compound	space group	theory	remark	heat of formation [eV atom⁻¹]
InGa2AlSb4	Pmm2	LDA	-	-0.12
BaSrZr2O6	No. 160	MACE-MPA-0+D3(BJ) (machine-learned potential)	-	-3.45
LiRhSc2	No. 225	GGA-PBEsol	-	-0.52
HfVCl8	No. 3	PET-OMat-S+D3(BJ) (machine-learned potential)	-	-1.76
BaCaMg4Sb4	No. 10	PET-OMat-S (machine-learned potential)	-	-0.72
W2CrO9	No. 123	MS2	doubtful: it includes the strain energy of another functional's geometry	-1.79
SnMoSSe3	No. 156	PET-OMAD-S (machine-learned potential)	doubtful: it includes the strain energy of another functional's geometry	-0.35
InGaP2	No. 156	PET-OMAD-S+D3(BJ) (machine-learned potential)	-	-0.23
Nb6CN5	No. 10	PET-MAD-S 1.6 (machine-learned potential)	-	-1.09
Pb4S2SeTe	No. 12	GGA-PBEsol	-	-0.49
GaAl3O6	No. 148	SevenNet-l3i5 (machine-learned potential)	-	-2.64
Heusler Ni2TiAl	-	PET-OMat-S (machine-learned potential)	-	-0.63
Al2AsSb	No. 156	GGA-PBE	-	-0.29
Ac3Ge	No. 194	LAK	doubtful: it includes the strain energy of another functional's geometry	-0.09
Sn3Si2C3	P3m1	GGA-PBE	-	0.61
In3AlAs2Bi2	No. 8	PET-OMat-S (machine-learned potential)	-	-0.10